First-principles data

Crystal & Case & Method & Remark & Result \\
\hline
a-As$_{36}$Se$_{64}$ (at.%) & - & r²SCAN+rVV10 & a learned potential made the glass & isochoric specific heat capacity from harmonic phonons at 100 K 0.226 J/g·K; isochoric specific heat capacity from harmonic phonons at 150 K 0.268 J/g·K; isochoric specific heat capacity from harmonic phonons at 200 K 0.289 J/g·K; isochoric specific heat capacity from harmonic phonons at 250 K 0.300 J/g·K; isochoric specific heat capacity from harmonic phonons at 300 K 0.306 J/g·K; isochoric specific heat capacity from harmonic phonons at 400 K 0.313 J/g·K \\
a-Ga$_{19}$Ge$_{24}$Te$_{57}$ (at.%) & - & DFT (r2SCAN) & a learned potential made the glass & static dielectric constant ε$_{0}$ 20.370 \\
a-N$_{40}$Si$_{60}$ (2.467 g/cc) & - & r²SCAN+rVV10 & a learned potential made the glass; this method failed its lab check; its conductivities tend to be low & AF thermal conductivity at 100 K 0.425 W/m-K; AF thermal conductivity at 150 K 0.626 W/m-K; AF thermal conductivity at 200 K 0.760 W/m-K; AF thermal conductivity at 250 K 0.850 W/m-K; AF thermal conductivity at 400 K 0.989 W/m-K; AF thermal conductivity at 500 K 1.03 W/m-K \\
amorphous Co$_{45}$Fe$_{29}$B$_{9}$P$_{17}$ alloy (at.%) & - & DFT (r2SCAN) & a learned potential made the glass & isochoric specific heat capacity from harmonic phonons at 100 K 0.235 J/g·K; isochoric specific heat capacity from harmonic phonons at 150 K 0.332 J/g·K; isochoric specific heat capacity from harmonic phonons at 200 K 0.389 J/g·K; isochoric specific heat capacity from harmonic phonons at 250 K 0.424 J/g·K; isochoric specific heat capacity from harmonic phonons at 300 K 0.447 J/g·K; isochoric specific heat capacity from harmonic phonons at 400 K 0.472 J/g·K \\
amorphous La37Si36Sc27 oxynitride with 31% N & - & hybrid DFT (HSE06) & a learned potential made the glass & calculated band gap (tail states included) 3.965 eV \\
a-HfO$_{2}$-TiO$_{2}$ (molar ratio 91:9) & - & DFT (r2SCAN) & a learned potential made the glass & static dielectric constant ε$_{0}$ 18.373 \\
a-SiO$_{2}$–K$_{2}$O (85.7 mol% SiO$_{2}$, 14.3 mol% K$_{2}$O) & - & r²SCAN+rVV10 & a learned potential made the glass; the cells have voids; this method failed its lab check; its conductivities tend to be low & thermal conductivity (Allen-Feldman, 300 K) 0.653 W/m-K; thermal diffusivity at 300 K 0.407 mm²/s \\
a-Sb$_{38}$Se$_{62}$ (at.%) & - & r²SCAN+rVV10 & a learned potential made the glass & isochoric specific heat capacity from harmonic phonons at 100 K 0.202 J/g·K; isochoric specific heat capacity from harmonic phonons at 150 K 0.231 J/g·K; isochoric specific heat capacity from harmonic phonons at 200 K 0.243 J/g·K; isochoric specific heat capacity from harmonic phonons at 250 K 0.250 J/g·K; isochoric specific heat capacity from harmonic phonons at 300 K 0.253 J/g·K; isochoric specific heat capacity from harmonic phonons at 400 K 0.257 J/g·K \\
a-As$_{23}$Se$_{77}$ (at.%) & - & r²SCAN+rVV10 & a learned potential made the glass & mass density ρ$_{m}$ 4.33 g/cm³ \\
a-Al$_{2}$O$_{3}$–TiO$_{2}$–Ta$_{2}$O$_{5}$ (38.5 mol% Al$_{2}$O$_{3}$, 51.9 mol% TiO$_{2}$, 9.6 mol% Ta$_{2}$O$_{5}$) & - & r²SCAN+rVV10 & a learned potential made the glass & isochoric specific heat capacity from harmonic phonons at 500 K 0.718 J/g·K; isochoric specific heat capacity from harmonic phonons at 600 K 0.751 J/g·K \\
amorphous Ga50In27Sn23 oxide & - & r²SCAN+rVV10 & a learned potential made the glass & 300 K min. thermal conductivity (Cahill-Pohl) 1.0 W/m-K; Cahill-Pohl minimum thermal conductivity at high temperature 1.1 W/m-K; longitudinal sound velocity 5.38 km/s; S-wave velocity 2.74 km/s \\
a-O$_{62.5}$Al$_{25}$Hf$_{12.5}$ & $\mathrm{V_{O}}$, mean over sites, Fermi level at the valence band's top, against O2 molecules & DFT (r2SCAN) & the same calculation in HSE06 failed its lab check; a learned potential made the glass & defect formation energy E$_{f}$ in the +2 charge state -0.41 eV; defect formation energy E$_{f}$ in the +1 charge state 3.06 eV; defect formation energy E$_{f}$ in the 0 charge state 6.45 eV; defect formation energy E$_{f}$ in the -1 charge state 10.77 eV; defect formation energy E$_{f}$ in the -2 charge state 15.21 eV \\